Task: estimate the optB86b-vdW result for aluminum actinium tin bromide (AlAcSnBr₈) [I4̄, tetragonal].
Answer: net magnetic moment μ 0.00 Bohr magnetons per atom

Task: estimate the r2SCAN meta-GGA result for nickel phosphide (NiP₂) [R3̄, rhombohedral].
Answer: net magnetic moment μ 0.00 Bohr magnetons per atom

Q: What does DFT (PBE) give for potassium titanium hydride (KTiH₅) [P4/n, tetragonal]?
A: The net magnetic moment μ is 0.00 Bohr magnetons per atom.

Q: What does r2SCAN meta-GGA give for the Rb-Pt-Cd-In compound RbPt₂CdIn [I4̄m2, tetragonal]?
A: The net magnetic moment μ is 0.00 Bohr magnetons per atom.

Task: estimate the r2SCAN meta-GGA result for NaSbTeO₆ [P312, trigonal].
Answer: net magnetic moment μ 0.00 Bohr magnetons per atom

Q: What does r2SCAN meta-GGA give for AgZnAsS4 [I-4]?
A: The net magnetic moment μ is 0.00 Bohr magnetons per atom.

Task: estimate the r²SCAN+rVV10 result for CsZn₂(BO₃)Cl₂ [R32, rhombohedral].
Answer: net magnetic moment μ 0.00 Bohr magnetons per atom

Task: estimate the r²SCAN+rVV10 result for Cs₂SnBr₂Cl₄ [I4/mmm, tetragonal].
Answer: net magnetic moment μ 0.00 Bohr magnetons per atom

Q: What does HSE06 hybrid DFT give for the K-Au-Pb compound KAuPb [P6₃/mmc, hexagonal]?
A: The net magnetic moment μ is 0.00 Bohr magnetons per atom.

Q: What does r2SCAN meta-GGA give for the Li-Y-Pt-Pb compound LiY₂Pt₂Pb₂ [P4̄m2, tetragonal]?
A: The net magnetic moment μ is 0.00 Bohr magnetons per atom.

Q: What does HSEsol give for Ba2Al6Se11 [P1]?
A: The net magnetic moment μ is 0.00 Bohr magnetons per atom.

Task: estimate the r2SCAN meta-GGA result for the Ti-Nb-Al compound TiNb₂Al [I4/mmm, tetragonal].
Answer: net magnetic moment μ 0.00 Bohr magnetons per atom

Q: What does r2SCAN meta-GGA give for NaClF4 [C2/m]?
A: The net magnetic moment μ is 0.00 Bohr magnetons per atom.

Q: What does r²SCAN+D4 give for NSe₂Cl₃ [P1̄, triclinic]?
A: The net magnetic moment μ is 0.00 Bohr magnetons per atom.

Task: estimate the r2SCAN meta-GGA result for strontium cadmium germanide (SrCdGe) [Pnma, orthorhombic].
Answer: net magnetic moment μ 0.00 Bohr magnetons per atom

Task: estimate the r²SCAN+rVV10 result for Rb₂GeBr₆ [Fm3̄m, cubic].
Answer: net magnetic moment μ 0.00 Bohr magnetons per atom

Task: estimate the r²SCAN+U result for potassium cobalt fluoride (KCo₂F₆) [Cm, monoclinic].
Answer: net magnetic moment μ 0.00 Bohr magnetons per atom

Task: estimate the r2SCAN meta-GGA result for Na₂RuSbO₆ [R3̄, rhombohedral].
Answer: net magnetic moment μ 0.00 Bohr magnetons per atom

Task: estimate the r²SCAN+rVV10 result for rubidium gallium antimonide (RbGaSb₂) [Cc, monoclinic].
Answer: net magnetic moment μ 0.00 Bohr magnetons per atom

Q: What does r2SCAN meta-GGA give for holmium nickel antimonide (HoNiSb₂) [P4/nmm, tetragonal] (remark: 4f moments left out)?
A: The net magnetic moment μ is 0.00 Bohr magnetons per atom.

Task: estimate the r2SCAN meta-GGA result for the Zr-Ru-Rh-Cu compound Zr₆RuRhCu [I4cm, tetragonal].
Answer: net magnetic moment μ 0.00 Bohr magnetons per atom

Q: What does rev-vdW-DF2 give for calcium yttrium bromide (CaY₂Br₆) [C2/m, monoclinic]?
A: The net magnetic moment μ is 0.00 Bohr magnetons per atom.

Task: estimate the r²SCAN+rVV10 result for sodium lithium copper sulfide (Na₂LiCuS₂) [P4̄2m, tetragonal].
Answer: net magnetic moment μ 0.00 Bohr magnetons per atom

Q: What does r2SCAN meta-GGA give for CuBe₂BS₄ [Pmn2₁, orthorhombic]?
A: The net magnetic moment μ is 0.00 Bohr magnetons per atom.